Computed values

- alpha-cesium fluorosulfite (space group Pnma): r²SCAN mh* (∥ c) 7.2 m₀, mh* along b 8.3 m₀, mh* along a 9.9 m₀
- LiTlSrF6 (space group P312): r²SCAN in-plane (ab) hole effective mass 7.4 m₀, mh* (∥ c) 12 m₀
- Ca3Cr2O7 (space group I4/mmm): r2SCAN+U in-plane (ab) hole effective mass 1.6 m₀
- Rb2KF3 (space group Immm): r²SCAN mh* along b 1.6 m₀, mh* along a 23 m₀, mh* (∥ c) 33 m₀